DFT results

According to mBJ, GaAl$_3$N$_3$P in Amm2 (ε_[010] = -1%, uniaxial) has a theoretical band gap of 0.43 eV.

At the optB88-vdW level, Nb$_3$MoS$_8$ in R3m (under biaxial strain of -1.5% in the (0001) plane) shows a theoretical band gap of 0.00 eV.

At the SevenNet-0 (machine-learned potential) level, VNbO$_4$ in Cmm2 shows an average volume per atom of 11.7 Å³/atom.

According to PET-MAD-S 1.6 (machine-learned potential), ordered Sr$_{0.5}$Ca$_{0.5}$AuP in P$\bar{3}$m1 has a bulk elastic modulus of 67 GPa.

According to DFT (PBEsol), Gd$_3$ScC in Pm$\bar{3}$m has a magnetic moment per atom of 4.60 μB per atom.

At the rVV10 level, LuInSe$_2$ in R3m shows a formation energy from the elements of -1.24 eV/atom.

At the DFT (PBEsol) level, BaO$_3$ in Aea2 shows a CBM effective mass of 1.24 m_0.

At the r2SCAN+D3(BJ) level, Li$_2$CdGeBr$_6$ in R3 (remark: doubtful: it includes the strain energy of another functional's geometry) shows a formation energy from the elements of -1.33 eV/atom.